Computed values

At the HSE12s+SOC level, tetragonal palladium zirconium antimonide (PdZrSb2) (P4/nmm) shows a calculated band gap of 0.00 eV.
According to DFT-PBEsol, tetragonal Ga2S2Te (I41md) has a volume of 25.1 Å³ per atom.
At the HISS level, hexagonal U-Ir-Sn compound UIrSn (P-62m) shows a density of states within about 0.4 eV of the Fermi level of 0.217 states/eV per atom, a spin polarisation near the Fermi level of 22.64 % and a largest spin moment on one atom of 1.974 μB.
According to DFT-PBEsol, tetragonal strontium silver fluoride (SrAgF4) (I4/mcm) has a volume of 15.3 Å³ per atom.
According to r2SCAN+rVV10, an arsenic dopant on a sulfur site (AsS) (next to 1 Hf) in orthorhombic Ba2HfOS3 (Immm) (1 out of 15) (remark: doubtful: it includes the strain energy of another functional's geometry) has a substitution energy of 3.17 eV.
According to DFT (r2SCAN), a germanium dopant on an arsenic site (GeAs) in monoclinic Sc3AsS2 (C2/m) (1 out of 5) has a lattice constant a of 6.502 Å, a lattice constant b of 11.24 Å, a lattice constant c of 3.756 Å, a mean distance from the doped site to its 6 nearest neighbours of 2.642 Å and a change in volume per atom of 0.208 %.
According to HSE06+D3(BJ), a phosphorus dopant on an antimony site (PSb) in paraelectric antimony sulfoiodide (Pnma) (1 out of 8) has a calculated widest gap near the Fermi level of 2.223 eV and a calculated gap between filled and empty levels of 2.223 eV. Measurements on undoped SbSI (paraelectric, Pnma) find an optical gap of 1.95 eV (300 K, optical absorption edge).
At the DFT-PBEsol level, Ti substituting for Zr (site 1 of 2) in HfZr4C5 (C2/m) (1 in 12) shows a density of states within about 0.4 eV of the Fermi level of 0.161 states/eV per atom.